First-principles data

Formula, System, Method, Effective coordination number around N, Average bond length of N [Å]
rock-salt AlN co-doped with 12.5 at.% Li and 25 at.% Si (cation basis), "fully relaxed Al30Si12Li6N48 supercell, one special quasi-random structure", r2SCAN+rVV10, 5.6, 1.981
"AlN in the flat-layer P6_3/mmc-type hexagonal structure (planarity imposed), with Ca on 8.33% and Hf on 8.33% of cation sites", "film constrained in plane to the (0001) net of the wurtzite phase, equibiaxial strain -2%, alloy modeled by one Al40Ca4Hf4N48 SQS", r2SCAN+rVV10, 3.1, 1.815